DFT results

Calculations on [CrCl(OH)(H2O)4]+ in water (octahedral, quartet) with ωB97M-V/SMD//B3LYP-D4 with no outer waters yield an intrinsic atomic orbital charge on Cr of 1.47 e, an intrinsic atomic orbital charge on the Cl ligand of -0.61 e, an intrinsic atomic orbital charge on the hydroxide ligand of -0.55 e, a mean intrinsic atomic orbital charge per water ligand of 0.17 e, an intrinsic atomic orbital charge on the most positive H of 0.445 e and a spin population on Cr of 2.91.